Compound	Theory	Remark	Upper bound on log10(k∞/s⁻¹) at 200 °C	Upper bound on log10(k∞/s⁻¹) at 300 °C	Upper bound on log10(k∞/s⁻¹) at 400 °C
gas-phase reaction ZrBr(OMe)3 → Zr(OMe)3 + Br	a collision-limit estimate on ωB97M(2)//PBE0-D3(BJ)	not checked against measurements	-30.5	-22.1	-16.1
the gas-phase reaction Zn(SMe)2 → Zn(SMe) + SMe	a collision-limit estimate on r2SCAN-D4//PBE0-D3(BJ)	not checked against measurements	-15.6	-9.6	-5.4